DFT results

When NbW3S8 (Imm2) (-1% biaxial strain in the (010) plane) is calculated with r2SCAN+D3(BJ), the density of states within about 0.4 eV of the Fermi level is 0.251 states/eV per atom, the energy relative to the unstrained cell is 3.567 meV/atom and the mean in-plane stress, positive in tension is -3.058 GPa. We ran DFT (PBE) on Y10Ge3Si3 (P-62m) (-1.5% [0001] uniaxial strain) (remark: doubtful: the average over energy may be far from the value at the Fermi level itself, and can even change the other way) and found that its density of states within about 0.4 eV of the Fermi level is 0.657 states/eV per atom.